With revPBE, we obtain for trigonal ordered Sc0.5Ga0.5N (space group P3m1, #156) (at 5 GPa) a CBM effective mass of 0.23 m_0.